At the r²SCAN+rVV10 level, La-doped polar orthorhombic Hf0.5Zr0.5O2 (Pca2₁) with La on 6.25% of cation sites and charge-compensating vacancies on 1.56% of O sites (epitaxial constraint: polar phase (111), biaxial strain 0%, orientation of lowest energy for this phase, 1 SQS, Hf15Zr15La2O63) (remark: not checked against measurements) shows a shortest edge of the pseudocubic cell of 5.068 Å, a middle edge of the pseudocubic cell of 5.114 Å and a longest edge of the pseudocubic cell of 5.277 Å.

At the r2SCAN level, monoclinic (P21/c) Hf0.5Zr0.5O2 with Al on 6.25% of the cation sites, Gd on 6.25% of the cation sites and compensating vacancies on 3.12% of the O sites (stress-free, one quasi-random Hf14Zr14Al2Gd2O62 cell) (remark: not checked against measurements; a more distorted form of the stress-free monoclinic phase is lower) shows a shortest edge of the pseudocubic cell of 5.177 Å, a middle edge of the pseudocubic cell of 5.179 Å and a longest edge of the pseudocubic cell of 5.321 Å.

At the r²SCAN+rVV10 level, P42/nmc-phase ZrO2 whose cation sites are 3.12% Sc and whose anion sites are 1.56% Cl (σ = 0, single SQS configuration, Zr31ScO63Cl) (remark: not checked against measurements) shows a shortest edge of the pseudocubic cell of 5.104 Å, a middle edge of the pseudocubic cell of 5.104 Å and a longest edge of the pseudocubic cell of 5.247 Å.

At the PBEsol level, monoclinic (P21/c) ZrO2 with La on 6.25% of the cation sites and compensating vacancies on 1.56% of the O sites (clamped to the polar phase's (111) plane at +3% biaxial strain, in its own lowest orientation, one quasi-random Zr30La2O63 cell) (remark: not checked against measurements) shows a shortest edge of the pseudocubic cell of 5.024 Å, a middle edge of the pseudocubic cell of 5.184 Å and a longest edge of the pseudocubic cell of 5.374 Å.

At the r2SCAN level, tetragonal (P42/nmc) HfO2 co-doped with Al on 6.25% and Ce on 3.12% of the cation sites, with compensating vacancies on 1.56% of the O sites (σ = 0, single SQS configuration, Hf29Al2CeO63) (remark: not checked against measurements; the tetragonal cell is distorted, and is tetragonal only on average) shows a shortest edge of the pseudocubic cell of 5.063 Å, a middle edge of the pseudocubic cell of 5.085 Å and a longest edge of the pseudocubic cell of 5.210 Å.

At the r²SCAN+rVV10 level, tetragonal (P42/nmc) HfO2 with uncompensated vacancies on 6.25% of the O sites (stress-free, Hf32O60 cell) (remark: not checked against measurements; the tetragonal cell is distorted, and is tetragonal only on average) shows a shortest edge of the pseudocubic cell of 5.044 Å, a middle edge of the pseudocubic cell of 5.045 Å and a longest edge of the pseudocubic cell of 5.156 Å.

At the HSE06 level, Pr-doped tetragonal (P42/nmc) HfO2 with Pr on 6.25% of cation sites and compensating vacancies on 1.56% of O sites (σ = 0, single SQS configuration, Hf30Pr2O63) (remark: not checked against measurements; the tetragonal cell is distorted, and is tetragonal only on average) shows a shortest edge of the pseudocubic cell of 5.103 Å, a middle edge of the pseudocubic cell of 5.117 Å and a longest edge of the pseudocubic cell of 5.220 Å.

According to LDA, monoclinic (P21/c) Hf0.5Zr0.5O2 with Si on 6.25% of the cation sites (clamped to the polar phase's (001) plane at +3% biaxial strain, in its own lowest orientation, one quasi-random Hf15Zr15Si2O64 cell) (remark: not checked against measurements) has a shortest edge of the pseudocubic cell of 5.051 Å, a middle edge of the pseudocubic cell of 5.129 Å and a longest edge of the pseudocubic cell of 5.384 Å.